Q: What does r²SCAN give for Y2Pd3ZnSi4 (P-4m2) (+2% biaxial strain in the (001) plane, other dimensions held)?
A: The density of states within about 0.2 eV of the Fermi energy is 0.289 states/eV per atom, the E_strain is 10.87 meV atom⁻¹ and the average in-plane stress (σxx + σyy)/2 (tensile > 0) is 4.882 GPa.

Q: What does DFT-LDA give for hexagonal CrIr3 (P63/mmc, #194) (+2.25% uniaxial strain along [0001])?
A: The density of states within about 0.2 eV of the Fermi energy is 0.870 states/eV per atom, the largest atomic spin magnetic moment is 0.000 Bohr magnetons and the spin polarization near the Fermi level is 24.72 %.